Computed values

| Formula | Symmetry | System | Method | Remark | Result |
|---|---|---|---|---|---|
| alpha-quartz SiO2 | P3_221 | Si vacancy adjacent to H at an interstitial site (V_Si–H_i), charge +1, spin 1, about C1 symmetry, nucleus: Si with 4 O at 1.61 to 1.62 Å, 3.29 Å from the atom with the most spin | DFT-HSE06 | the isotropic part lacks core polarization | principal ²⁹Si hyperfine value (smallest in size) 0.36 MHz; principal ²⁹Si hyperfine value (middle in size) 0.36 MHz; principal ²⁹Si hyperfine value (largest in size) -0.58 MHz |
| a-InGaZnO (In:Ga:Zn = 2:1:1) | - | O atom (bonded to 1 In and 3 Zn; 2.93 Å from the defect) at an O vacancy (charge 0; the missing O was bonded to 1 In, 1 Ga and 1 Zn; nearest metals Zn at 1.5 Å, Ga at 1.7 Å, In at 2.1 Å, Ga at 2.9 Å and Zn at 3.5 Å) | HSE06 on r2SCAN geometries | such values missed their lab check; a learned potential made the glass | quadrupole coupling C_Q of ¹⁷O -2.20 MHz |
| reaction Ta(N(CH3)2)* → Ta(CH3NCH2)* + H* on Al-terminated Al3Ta(110) | - | - | harmonic transition-state theory on optB88-vdW//rev-vdW-DF2 | the same calculation in rev-vdW-DF2 missed its lab check on barriers; the barrier may be too low, as DFT didn't follow the whole path | log10 of the forward rate constant in s⁻¹ (200 °C) 7.7; log10 of the forward rate constant in s⁻¹ (300 °C) 8.4; log10 of the forward rate constant in s⁻¹ (400 °C) 8.8; log10 of the backward rate constant in s⁻¹ (300 °C, per site at unit coverages) 10.8 |
| electron-impact fragmentation of RhI(CO)2 gas into the cation Rh(CO)2⁺ and the atomic anion I⁻ | - | - | ωB97M-V//ωB97X-D3(BJ) | not checked against measurements; a ground state's spin is unsure | thermochemical threshold energy at 0 K 7.27 eV |
| YF3(010) surface | - | ligand transfer F* + Hacac → acac* + HF, which hands acac to a top Y atom (originally bonded to 8 F), simulation cell with a 1.66 nm² cross-section parallel to the surface | HSE06-D3(BJ)//r2SCAN+rVV10 | not checked against measurements | adsorption energy before reaction (negative if bound) -1.24 eV; reaction energy (from the separated reactants to the separated products) -0.12 eV; reaction energy (from the separated reactants to the adsorbed products, before desorption) -0.92 eV; desorption energy of the gaseous product 0.80 eV |
| a-Al2O3 with a surface OH coverage of 7.2 per nm² | - | reaction O-H* + MoCl5 → O-MoCl4* + HCl at a full inhibitor layer of 1,3-diisopropylimidazol-2-ylidene (bound by IiPr → IiPr*; 0.9 per nm²), 1.11 nm² periodic slab, gas held at 10 Pa | transition-state theory on rev-vdW-DF2//r2SCAN+rVV10 | not checked against measurements; one patch of a glass that a learned potential made; the slab has a lower form; with estimated vibrations | log10 of the net rate per site in s⁻¹, ignoring competing reactions (250 °C) 4.1; log10 of the net rate per site in s⁻¹, ignoring competing reactions (400 °C) 4.1; log10 of the net rate per site in s⁻¹, ignoring competing reactions (550 °C) 4.0 |
| the gas-phase ion-pair formation e⁻ + LaCl3(NHMe2) → LaCl3⁻ + HNMe2⁺ + e⁻ | - | - | ωB97M-V//ωB97X-D3(BJ) | not checked against measurements | thermochemical threshold energy at 0 K 8.27 eV |
| Mo3Si | Pm-3n | - | RPBE on rescaled r2SCAN geometries | not checked against measurements | bulk ballistic conductance per area at 300 K (along [111]) 0.765 ×10¹⁵ S/m² |
| gaseous CHClI2 | - | name: chlorodiiodomethane | binary-encounter-Bethe (BEB) theory on Hartree-Fock orbitals with an ωB97M-V threshold | not checked against measurements | electron-impact ionization rate coefficient (Maxwellian electrons, kT = 2 eV) 6.5e-16 m³/s; electron-impact ionization rate coefficient (Maxwellian electrons, kT = 3 eV) 4.9e-15 m³/s; electron-impact ionization rate coefficient (Maxwellian electrons, kT = 5 eV) 2.8e-14 m³/s; electron-impact ionization rate coefficient (Maxwellian electrons, kT = 10 eV) 1.3e-13 m³/s |
| monoclinic HfO2 | P2_1/c | substitutional N on the O site (N_O), on O bonded to 3 Hf at 2.08 Å on average, magnetization 1 μB per cell at charge +2 and 0 μB per cell at charge +1, not the lowest-energy form at charge +2 | DFT-r2SCAN | one charge is never the lowest (negative U); the host also self-traps holes; from an extrapolated curve; such barriers missed their lab check, and real ones can be far lower | classical capture barrier from the configuration-coordinate curves (hole capture at charge +1) 0.02 eV; Marcus capture barrier (hole capture at charge +1) 0.02 eV |
| amorphous In-Ga-Zn oxide (In:Ga:Zn = 3:2:1) | - | O atom (neighbours Ga at 1.81 Å (which has 4 O), Zn at 1.98 Å (5 O), In at 2.09 Å (5 O); 2.96 Å from the defect) at an O vacancy (charge +2; the missing O was bonded to 3 In and 1 Ga; nearest metals Ga at 2.1 Å, In at 2.3 Å, In at 2.4 Å, In at 2.8 Å and Zn at 2.9 Å) | HSE06 on r2SCAN geometries | such values missed their lab check; a learned potential made the glass; includes a lasting rearrangement of the glass; the sign means little, as η is near 1 | quadrupole coupling C_Q of ¹⁷O -5.07 MHz; field-gradient asymmetry η 0.91 |
| bare C54-TiSi2(001) | - | surface Ti atom (bonded to H and 8 Si, and to Si of the adsorbate; 0.1 Å above the adsorbate-free surface's top heavy atom) beside intact adsorbed SiH2Cl2, coverage 0.64 per nm² | r2SCAN ΔSCF on r2SCAN+rVV10 geometries | its lab check passed, but had no case like this; the thin slab distorts; the surface is metastable, as it has a lower form; at best metastable, as a reacted form is lower | core-level Ti 2p3/2 binding-energy shift (relative to the substrate's own line) 0.56 eV; initial-state part of the Ti 2p3/2 shift (relative to the substrate's own line) 0.82 eV; final-state (screening) part of the Ti 2p3/2 shift (relative to the substrate's own line) -0.26 eV |